| Formula | Case | Theory | Remark | E_form, charge state 0 [eV] |
|---|---|---|---|---|
| one N atom replacing one O atom in a-InGaZnO4 | at an O site originally bonded to Ga at 1.84 Å, Ga at 1.88 Å, Zn at 2.03 Å, Fermi level at the conduction band minimum, against ½N2 and ½O2 | r²SCAN | a learned potential made the glass; not checked against measurements, and a related check on crystals missed; a single hole may be bound too weakly; one site in one model | 4.74 |